Simulation summary

Crystal; Case; Method; Remark; Solute segregation energy from the preferred site in bulk copper (negative for binding) [eV]
Ru diffusion along the Σ3 (111)[1-10] symmetric tilt grain boundary in fcc Cu; -; DFT (PBEsol); the same calculation in r2SCAN missed its lab check; 0.03
Pd diffusion along the Cu(111)/N-terminated WC-type TaN(0001) coincidence interface; 4:3 heterointerface supercell, azimuthal angle 30°, misfit strain of -0.6% and -0.6% accommodated in TaN; RPBE; "the same calculation in r2SCAN missed its lab check; an idealized interface"; -0.04